Simulation summary

formula	symmetry	functional	dip position in the reflection spectrum [nm]	dip reflectance [%]
GaRu2Ge	Fm-3m	r2SCAN	700	25
GaIr5Zr2	Pbam	r2SCAN	660	50
MnFe2CuN	P4/mmm	r2SCAN	450	40
Au2SmSi2	I4/mmm	r2SCAN	630	49
Pd9TiY2	P4/mmm	r2SCAN	520	50
CuRhNiSb	F-43m	r2SCAN	580	35
La6P2Te3Se	C2/m	r2SCAN+rVV10	680	10
Mg2Ge	P4/nmm	r2SCAN	390	56
ZnAu6Cu	P4/mmm	r2SCAN	500	40
Y2AuGa	Amm2	r2SCAN	660	53
CuPtSrGe2	I-4m2	r2SCAN	540	30
BiPdMg2	P4/mmm	r2SCAN	400	50
In3AgCu2Y2Ca	Amm2	r2SCAN	430	49
ordered Ba0.5Sr2.5Au2	C2/m	r2SCAN	410	15
Ga6Pd7Hf4	Im-3m	r2SCAN	570	42
Ir2RhMg3Y3	P-62m	r2SCAN	410	53
ZnPt6Mn	P4/mmm	r2SCAN	570	57
Ga3Pd2RuSc3	P-62m	r2SCAN	660	44
InZnAu4Mg2	R-3m	r2SCAN	710	75
CrRh8	I4/mmm	r2SCAN	480	73
CeMgRuRh	Pmmm	r2SCAN	440	52
PrRhC2	Amm2	r2SCAN	400	35
Mn2TiSi	Fm-3m	r2SCAN	480	51
palladinite (PdO)	-	r2SCAN	610	35
BiZr2Sc2Sb	I4mm	r2SCAN	520	37
ZrScSe3	C2/m	r2SCAN	700	20
NiTi2Hf	P4/mmm	r2SCAN	470	46
Mg3Ag2Ga3	Cmcm	r2SCAN	630	66
Al2PdRh	P4/mmm	r2SCAN	420	29
Bi2InCa2	P63/mmc	r2SCAN+rVV10	450	42
SnNi2LaSb	P4/nmm	r2SCAN	420	37
Bi2GaZr3Hf3	P-62m	r2SCAN	470	39